First-principles data

Formula & Space group & System & Theory & Result \\
\hline
Zn$_2$ScAl$_3$O$_8$ & R$\bar{3}$m, No. 166 & (0001) plane strained biaxially by -0.8% & CHGNet 0.3.0 (machine-learned potential) & atomic volume 10.2 A^3/atom \\
CaCeZr$_2$O$_7$ & Imma, No. 74 & (100) plane strained biaxially by +3% & PBE & longest Ce–X distance (X = first-shell neighbor) 2.659 Å; perpendicular strain ε$_⊥$ along the (100) normal -1.773 % \\